crystal; space group; case; functional; remark; result
tetragonal PdO; P42/mmc; neutral F interstitial, 32-atom cell, O-rich; r2SCAN; -; E_f -0.02 eV
Zr-Ru-Rh compound Zr2RuRh; Amm2, #38; -; rVV10; -; electronic DOS in a window of about ±0.4 eV centered on the Fermi energy 0.529 states/eV per atom
lead zinc telluride (PbZnTe2); -; neutral vacant Te site (Va_Te) (next to 3 Pb) in a sheet, 36 atoms per supercell; PBEsol+D3; -; "calculated largest Eg near the Fermi energy 0.519 eV; calculated occupied-unoccupied gap 0.519 eV"
SrZrN2; Imma; -; optB86b-vdW; doubtful: it includes the strain energy of another functional's geometry; E_form -1.33 eV/atom
Ga9NAs8; P31m, #157; neutral As interstitial (As_i), 36 atoms per supercell; PBEsol; -; calculated occupied-unoccupied gap 0.000 eV
tantalum tungsten carbide (Ta2W3C5); P-6m2, #187; -; vdW-DF3-opt2; -; electronic DOS in a window of about ±0.4 eV centered on the Fermi energy 0.423 states/eV per atom
barium aluminum tin hydride (BaAlSnH); -; (11-20) thin film, slab thickness of about 11 Å, indexed in the ordered cell, H atoms nearest the surface replaced with F; r2SCAN; -; ionization potential (IP) 3.95 eV
In7AlPSb7; Pm, #6; Hg replacing In (Hg_In) (site 6 of 7), 7.14% Hg substitution; PBEsol; -; electronic DOS in a window of about ±0.4 eV centered on the Fermi energy 0.406 states/eV per atom